Computed values

At the ωB97M-V//r²SCAN+rVV10 level, the reaction O-H* + MoCp2H2 → O-MoH2(C5H5)* + CpH (MoCp2H2 = bis(cyclopentadienyl)dihydridomolybdenum) on model SiOCH: methylated a-SiO2, 2.8 Si-CH3 nm⁻², 1.4 OH nm⁻² (lateral cell area: 1.45 nm²) (remark: not checked against measurements; one patch of a glass that a learned potential made; the slab may have a lower form) shows a reaction energy (from the separated reactants to the adsorbed products) of -0.07 eV, a reaction energy (from the separated reactants to the separated products) of 1.25 eV, a reaction energy (from the separated reactants to the separated products, with the surface annealed) of 0.96 eV and a desorption energy of the gaseous product of 1.31 eV.

At the r²SCAN+rVV10//rev-vdW-DF2 level, the reaction Al(EtCp)I* → Al(EtCp)* + I* on Al/Ni-terminated NiAl(110) (remark: this method puts whole depositions too far uphill) shows a reaction energy (each species adsorbed separately) of -0.77 eV.

At the rev-vdW-DF2//r²SCAN+rVV10 level, the reaction HfCl4 → HfCl3* + Cl* at a full inhibitor layer of ethanol (bound by EtOH → C2H5O* + ½ H2; 5.9 per nm²), less one molecule per cell, on pristine Mo(110) (lateral cell area: 1.54 nm²) (remark: not checked against measurements; the inhibitors move aside, over an unknown barrier; the reference layer relaxed to a lower form) shows a reaction energy (from the separated reactants to the adsorbed products) of -0.45 eV.

According to rev-vdW-DF2//r²SCAN+rVV10, the reaction O-H* + Hf(NMe2)4 → O-Hf(NMe2)3* + HNMe2 (Hf(NMe2)4 = tetrakis(dimethylamido)hafnium) at a full inhibitor layer of benzenethiol (bound by PhSH + OH* → C6H5S* + H2O; 4.2 per nm²), less one molecule per cell, on amorphous HfO2 with 6.7 OH per nm² (1.19 nm² cell) (remark: not checked against measurements; a surface atom is drawn up, over an unknown barrier; one patch of a glass that a learned potential made) has a reaction energy (from the separated reactants to the adsorbed products) of -0.41 eV.